C1 Ga1 W2 (P6₃/mmc, no. 194), at 6 GPa
functional: r2SCAN meta-GGA
lowest optical-branch frequency at the BZ center (negative for an imaginary mode): 62.74 cm⁻¹

As1 Ga1 In2 Sb2 (P3m1, no. 156), (0001)-plane biaxial strain: +0.75%
functional: DFT (PBEsol)
lowest optical-branch frequency at the BZ center (negative for an imaginary mode): 24.20 cm⁻¹